Simulation summary

At the DFT-r2SCAN level, InPdBa (No. 57) shows a n(In 5p) per atom summed over filled states of 2.4 and a centre of gravity of the occupied In 5p states with respect to the Fermi energy of -2.24 eV.
According to DFT-r2SCAN, Zr2As2TeS (Imm2) has a n(Zr 4d) per atom summed over filled states of 2.9, a n(As 4s) per atom summed over filled states of 1.6, a centre of gravity of the occupied As 4s states with respect to the Fermi energy of -10.71 eV, a n(As 4p) per atom summed over filled states of 3.5, a centre of gravity of the occupied As 4p states with respect to the Fermi energy of -2.80 eV and a n(Te 5s) per atom summed over filled states of 1.7.
At the DFT-r2SCAN level, TaTiSb (No. 139) shows a n(Ti 3d) per atom summed over filled states of 3.0, a centre of gravity of the occupied Ti 3d states with respect to the Fermi energy of -1.67 eV, a n(Ta 5d) per atom summed over filled states of 4.2, a centre of gravity of the occupied Ta 5d states with respect to the Fermi energy of -2.33 eV, a n(Sb 5s) per atom summed over filled states of 1.5 and a centre of gravity of the occupied Sb 5s states with respect to the Fermi energy of -10.62 eV.
At the r2SCAN+rVV10 level, C14H8Cl2F4Hg2O2 (Cc) shows a n(Hg 5d) per atom summed over filled states of 9.8, an occupied Hg 5d band center relative to the valence band maximum of -5.68 eV, a n(H 1s) per atom summed over filled states of 0.7, an occupied H 1s band center relative to the valence band maximum of -4.95 eV, a n(C 2p) per atom summed over filled states of 2.7 and an occupied C 2p band center relative to the valence band maximum of -4.54 eV.
At the DFT-r2SCAN level, Ru2Bi5O12 (No. 12) shows a n(Bi 6s) per atom summed over filled states of 1.8, an occupied Bi 6s band center relative to the valence band maximum of -8.82 eV, a n(Bi 6p) per atom summed over filled states of 1.2, an occupied Bi 6p band center relative to the valence band maximum of -4.45 eV, a n(Ru 4d) per atom summed over filled states of 5.8 and an occupied Ru 4d band center relative to the valence band maximum of -3.76 eV.
According to DFT-r2SCAN, CsCm(SeO4)2 (No. 147) has a n(Se 4p) per atom summed over filled states of 1.4, an occupied Se 4p band center relative to the valence band maximum of -5.73 eV, a n(O 2p) per atom summed over filled states of 4.9 and an occupied O 2p band center relative to the valence band maximum of -2.58 eV.
According to DFT-r2SCAN, ZnNi2CoN (No. 123) has a n(Co 3d) per atom summed over filled states of 7.8, a centre of gravity of the occupied Co 3d states with respect to the Fermi energy of -2.42 eV, a n(Ni 3d) per atom summed over filled states of 8.8, a centre of gravity of the occupied Ni 3d states with respect to the Fermi energy of -2.07 eV, a n(Zn 3d) per atom summed over filled states of 10 and a centre of gravity of the occupied Zn 3d states with respect to the Fermi energy of -7.45 eV.
At the DFT-r2SCAN level, V2TiAs3 (No. 26) shows a n(Ti 3d) per atom summed over filled states of 2.9, a centre of gravity of the occupied Ti 3d states with respect to the Fermi energy of -2.13 eV, a n(V 3d) per atom summed over filled states of 3.9, a centre of gravity of the occupied V 3d states with respect to the Fermi energy of -1.86 eV, a n(As 4s) per atom summed over filled states of 1.6 and a centre of gravity of the occupied As 4s states with respect to the Fermi energy of -11.39 eV.
According to r2SCAN+rVV10, C16H14FeN2O4S (P-1) has a n(N 2p) per atom summed over filled states of 3.6, an occupied N 2p band center relative to the valence band maximum of -5.56 eV, a n(H 1s) per atom summed over filled states of 0.6, an occupied H 1s band center relative to the valence band maximum of -6.19 eV, a n(Fe 3d) per atom summed over filled states of 6.8 and an occupied Fe 3d band center relative to the valence band maximum of -1.77 eV.
At the DFT-r2SCAN level, Lu3BiO3 (C2/m) shows a n(Bi 6p) per atom summed over filled states of 3.9, an occupied Bi 6p band center relative to the valence band maximum of -2.95 eV, a n(O 2p) per atom summed over filled states of 4.9 and an occupied O 2p band center relative to the valence band maximum of -6.38 eV.
At the DFT-r2SCAN level, CuNi2Mn (No. 123) shows a n(Mn 3d) per atom summed over filled states of 5.7, a centre of gravity of the occupied Mn 3d states with respect to the Fermi energy of -2.60 eV, a n(Ni 3d) per atom summed over filled states of 8.9, a centre of gravity of the occupied Ni 3d states with respect to the Fermi energy of -2.06 eV, a n(Cu 3d) per atom summed over filled states of 9.8 and a centre of gravity of the occupied Cu 3d states with respect to the Fermi energy of -2.81 eV.
At the DFT-r2SCAN level, GaPdGe (No. 216) shows a n(Ge 4s) per atom summed over filled states of 1.4, a centre of gravity of the occupied Ge 4s states with respect to the Fermi energy of -8.52 eV, a n(Ge 4p) per atom summed over filled states of 2.6 and a centre of gravity of the occupied Ge 4p states with respect to the Fermi energy of -3.64 eV.
At the DFT-r2SCAN level, yttria (No. 167) shows a n(Y 4d) per atom summed over filled states of 1.2, an occupied Y 4d band center relative to the valence band maximum of -1.81 eV, a n(O 2p) per atom summed over filled states of 4.9 and an occupied O 2p band center relative to the valence band maximum of -1.22 eV.
According to r2SCAN+rVV10, ThAc3Rb3Se8 (No. 166) has a n(Th 5f) per atom summed over filled states of 0.6, an occupied Th 5f band center relative to the valence band maximum of -0.42 eV, a n(Se 4p) per atom summed over filled states of 4.8 and an occupied Se 4p band center relative to the valence band maximum of -0.91 eV.
At the DFT-r2SCAN level, AgZn2 (C2/m) shows a n(Ag 4d) per atom summed over filled states of 9.9, a centre of gravity of the occupied Ag 4d states with respect to the Fermi energy of -5.43 eV, a n(Zn 3d) per atom summed over filled states of 10 and a centre of gravity of the occupied Zn 3d states with respect to the Fermi energy of -7.83 eV.
According to DFT-r2SCAN, Re4ThP2 (No. 65) has a n(P 3p) per atom summed over filled states of 3.4 and a centre of gravity of the occupied P 3p states with respect to the Fermi energy of -5.60 eV.
At the r2SCAN+rVV10 level, IrLa6Cl11 (No. 12) shows a n(La 5d) per atom summed over filled states of 1.7, an occupied La 5d band center relative to the valence band maximum of -3.60 eV, a n(La 4f) per atom summed over filled states of 0.2, an occupied La 4f band center relative to the valence band maximum of -3.46 eV, a n(Ir 5d) per atom summed over filled states of 7.7 and an occupied Ir 5d band center relative to the valence band maximum of -2.66 eV.
At the DFT-r2SCAN level, AlNi12VTi2 (No. 187) shows a n(Ti 3d) per atom summed over filled states of 3.0, a centre of gravity of the occupied Ti 3d states with respect to the Fermi energy of -2.89 eV, a n(V 3d) per atom summed over filled states of 3.9, a centre of gravity of the occupied V 3d states with respect to the Fermi energy of -2.96 eV, a n(Ni 3d) per atom summed over filled states of 8.8 and a centre of gravity of the occupied Ni 3d states with respect to the Fermi energy of -2.33 eV.
At the DFT-r2SCAN level, K6H2ClF3 (No. 12) shows a n(K 3p) per atom summed over filled states of 6.0, an occupied K 3p band center relative to the valence band maximum of -12.81 eV, a n(H 1s) per atom summed over filled states of 1.6, an occupied H 1s band center relative to the valence band maximum of -0.21 eV, a n(Cl 3p) per atom summed over filled states of 5.7 and an occupied Cl 3p band center relative to the valence band maximum of -2.55 eV.
According to r2SCAN+rVV10, Bi2AuAgSr2 (No. 187) has a n(Ag 4d) per atom summed over filled states of 9.9, a centre of gravity of the occupied Ag 4d states with respect to the Fermi energy of -5.38 eV, a n(Au 5d) per atom summed over filled states of 9.8, a centre of gravity of the occupied Au 5d states with respect to the Fermi energy of -5.04 eV, a n(Bi 6s) per atom summed over filled states of 1.8 and a centre of gravity of the occupied Bi 6s states with respect to the Fermi energy of -11.52 eV.
According to r2SCAN+rVV10, C4H8Br2N4Zn (No. 14) has a n(Zn 3d) per atom summed over filled states of 10, an occupied Zn 3d band center relative to the valence band maximum of -5.01 eV, a n(C 2p) per atom summed over filled states of 2.7, an occupied C 2p band center relative to the valence band maximum of -4.82 eV, a n(N 2p) per atom summed over filled states of 3.5 and an occupied N 2p band center relative to the valence band maximum of -5.01 eV.
At the DFT-r2SCAN level, Bi2Au9Ca (No. 194) shows a n(Au 5d) per atom summed over filled states of 9.8, a centre of gravity of the occupied Au 5d states with respect to the Fermi energy of -4.39 eV, a n(Bi 6s) per atom summed over filled states of 2.0, a centre of gravity of the occupied Bi 6s states with respect to the Fermi energy of -10.86 eV, a n(Bi 6p) per atom summed over filled states of 3.3 and a centre of gravity of the occupied Bi 6p states with respect to the Fermi energy of -3.14 eV.
According to DFT-r2SCAN, In3La (No. 221) has a n(La 5d) per atom summed over filled states of 2.5, a centre of gravity of the occupied La 5d states with respect to the Fermi energy of -2.02 eV, a n(La 4f) per atom summed over filled states of 0.1, a centre of gravity of the occupied La 4f states with respect to the Fermi energy of -1.12 eV, a n(In 5s) per atom summed over filled states of 1.2 and a centre of gravity of the occupied In 5s states with respect to the Fermi energy of -5.08 eV.
At the r2SCAN+U level, Fe4MnBi5O15 (No. 1) shows a n(Fe 3d) per atom summed over filled states of 5.7, an occupied Fe 3d band center relative to the valence band maximum of -5.99 eV, a n(O 2p) per atom summed over filled states of 5.1 and an occupied O 2p band center relative to the valence band maximum of -3.14 eV.
At the r2SCAN+U+rVV10 level, MnNaCl4 (No. 15) shows a n(Mn 3d) per atom summed over filled states of 5.1, an occupied Mn 3d band center relative to the valence band maximum of -3.36 eV, a n(Cl 3p) per atom summed over filled states of 5.5 and an occupied Cl 3p band center relative to the valence band maximum of -1.61 eV.
At the r2SCAN+rVV10 level, Y4Bi2Sb (I-42d) shows a n(Y 4d) per atom summed over filled states of 2.1, a centre of gravity of the occupied Y 4d states with respect to the Fermi energy of -2.37 eV, a n(Bi 6s) per atom summed over filled states of 1.6, a centre of gravity of the occupied Bi 6s states with respect to the Fermi energy of -11.54 eV, a n(Bi 6p) per atom summed over filled states of 3.8 and a centre of gravity of the occupied Bi 6p states with respect to the Fermi energy of -3.07 eV.
According to DFT-r2SCAN, Na4UO2(CO3)3 (Cc) has a n(O 2p) per atom summed over filled states of 4.7 and an occupied O 2p band center relative to the valence band maximum of -2.48 eV.
At the r2SCAN+rVV10 level, Ag3SrSe3 (No. 148) shows a n(Ag 4d) per atom summed over filled states of 9.8, a centre of gravity of the occupied Ag 4d states with respect to the Fermi energy of -3.56 eV, a n(Se 4p) per atom summed over filled states of 5.0 and a centre of gravity of the occupied Se 4p states with respect to the Fermi energy of -2.32 eV.
At the r2SCAN+rVV10 level, KPuSe4 (P4/nbm) shows a n(K 3p) per atom summed over filled states of 6.0, an occupied K 3p band center relative to the valence band maximum of -13.92 eV, a n(Pu 6d) per atom summed over filled states of 2.2, a n(Pu 5f) per atom summed over filled states of 5.3, an occupied Pu 5f band center relative to the valence band maximum of -0.77 eV and a n(Se 4p) per atom summed over filled states of 4.4.
According to DFT-r2SCAN, SmOF (Pnma) has a n(Sm 5d) per atom summed over filled states of 1.2, an occupied Sm 5d band center relative to the valence band maximum of -2.36 eV, a n(O 2p) per atom summed over filled states of 4.9, an occupied O 2p band center relative to the valence band maximum of -1.10 eV, a n(F 2p) per atom summed over filled states of 5.6 and an occupied F 2p band center relative to the valence band maximum of -3.81 eV.
At the DFT-r2SCAN level, Sn2ZnMg2Y (No. 26) shows a n(Y 4d) per atom summed over filled states of 2.3, a centre of gravity of the occupied Y 4d states with respect to the Fermi energy of -2.54 eV, a n(Zn 3d) per atom summed over filled states of 10, a centre of gravity of the occupied Zn 3d states with respect to the Fermi energy of -7.84 eV, a n(Sn 5s) per atom summed over filled states of 1.6 and a centre of gravity of the occupied Sn 5s states with respect to the Fermi energy of -8.03 eV.
According to DFT-r2SCAN, Ir3Rh3La2B4 (No. 10) has a n(Ir 5d) per atom summed over filled states of 7.8, a centre of gravity of the occupied Ir 5d states with respect to the Fermi energy of -3.62 eV, a n(B 2p) per atom summed over filled states of 2.4 and a centre of gravity of the occupied B 2p states with respect to the Fermi energy of -4.47 eV.